DFT results

We ran DFT-HSE06 on SrLaAu2P2 (#164) (uniaxial strain ∥ [11-20]: -3.6%, transverse dimensions constant) (remark: without LO-TO splitting) and found that its highest zone-center phonon is 288 cm⁻¹.

We ran PET-OMAD-S (machine-learned potential) on CsKLi2ZrS4 (#3) (remark: without LO-TO splitting) and found that its highest zone-center phonon is 454 cm⁻¹.

We ran DFT-r2SCAN on Ba3As2P4N8O6 (#2) (-2.4% uniaxial strain parallel to [001]) (remark: without LO-TO splitting) and found that its highest zone-center phonon is 1180 cm⁻¹.

We ran DFT-HSE06 on Ta2V3 (#69) (remark: without LO-TO splitting) and found that its highest zone-center phonon is 271 cm⁻¹.

When CsKH2I4 (I422) (at 1.5 GPa) is calculated with DFT-HSE06 (remark: without LO-TO splitting), the highest zone-center phonon is 739 cm⁻¹.

When LaMnCoP2 (#119) is calculated with DFT-r2SCAN (remark: without LO-TO splitting), the highest zone-center phonon is 434 cm⁻¹.

We ran DFT-r2SCAN on ordered Ge0.125Si0.875 (#35) (remark: without LO-TO splitting) and found that its highest zone-center phonon is 530 cm⁻¹.

When ordered CdS0.8Te0.2 (#160) is calculated with MACE-MPA-0 (machine-learned potential) (remark: without LO-TO splitting), the highest zone-center phonon is 269 cm⁻¹.

When TiAuZnSi (#47) is calculated with DFT-HSE06 (remark: without LO-TO splitting), the highest zone-center phonon is 329 cm⁻¹.

We ran PET-OMAD-S (machine-learned potential) on Sn6Se5Te (#12) (remark: without LO-TO splitting) and found that its highest zone-center phonon is 133 cm⁻¹.

We ran DFT-r2SCAN on Mg3Pb4S7 (#166) (+1.5% uniaxial strain parallel to [0001]) (remark: without LO-TO splitting) and found that its highest zone-center phonon is 333 cm⁻¹.

We ran DFT-PBEsol on CsBeBrCl2 (#9) (-2.4% uniaxial strain parallel to [100]) (remark: without LO-TO splitting) and found that its highest zone-center phonon is 606 cm⁻¹.